crystal  system  theory  remark  log10 of the rate constant of crossing the barrier in s⁻¹ (from the adsorbed state, 100 °C)  log10 of the rate constant of crossing the barrier in s⁻¹ (from the adsorbed state, 200 °C)  log10 of the rate constant of crossing the barrier in s⁻¹ (from the adsorbed state, 300 °C)  log10 of the rate constant of crossing the barrier in s⁻¹ (from the adsorbed state, 400 °C)
α-cristobalite SiO2(101) with single silanols (one OH per surface Si) at 4.9 per nm²  reaction O-WCl4* + ZnEt2 → O-WEtCl3* + ZnEtCl (ligand swap with a co-reactant; following O-H* + WCl5 → O-WCl4* + HCl; the grafted W is bonded to one O and one OH of the surface), in-plane supercell area 1.63 nm²  transition-state theory on HSE06-D3(BJ)//r2SCAN+rVV10 with a ωB97M-V cluster correction  not checked against measurements  9.4  10.2  10.7  11.1